cubic TaN in Fm-3m, No. 225, under (001)[110] shear, all other stress components relaxed / DFT-r2SCAN (remark: in r2SCAN the structure is unstable, or nearly so, even before it's strained) / bond distance r_Ta–N (bond with the largest elongation, shear strain 0%) 2.198 Å / bond distance r_Ta–N (bond with the largest elongation, shear strain 1.4%) 2.198 Å / bond distance r_Ta–N (bond with the largest elongation, shear strain 3.5%) 2.199 Å / bond distance r_Ta–N (bond with the largest elongation, shear strain 7%) 2.204 Å / bond distance r_Ta–N (bond with the largest elongation, shear strain 10.5%) 2.213 Å / bond distance r_Ta–N (bond with the largest elongation, shear strain 14%) 2.224 Å